Simulation summary

Task: estimate the DFT-r2SCAN result for NaGeO(AsO₄) in #33.
Answer: calculated density 4.12 g/cc, E_compound − E_competing phases 18 meV per atom and cohesive energy Ec 4.44 eV/atom

Q: What does DFT-r2SCAN give for CsGdAlCl₇ in #148?
A: The calculated density is 2.60 g/cc, the E_compound − E_competing phases is 50 meV per atom and the cohesive energy Ec is 3.98 eV/atom.

Task: estimate the DFT-r2SCAN result for LiAuF₄ in #12.
Answer: calculated density 6.05 g/cc and cohesive energy Ec 3.30 eV/atom

Task: estimate the DFT-r2SCAN result for Cu₇O₆ in #166.
Answer: calculated density 5.40 g/cc, E_compound − E_competing phases 78 meV per atom and cohesive energy Ec 4.03 eV/atom